Crystal; Space group; Functional; Density [g/cm³]; Energy above competing phases [meV/atom]; Cohesive energy [eV/atom]; States at Fermi level [per eV per atom]
AuGeLu; P63mc, No. 186; DFT (r2SCAN); 12.35; -66; 4.70; 0.11
La3S2Te2; I213, No. 199; r²SCAN+rVV10; 6.26; 140; 5.48; 0.88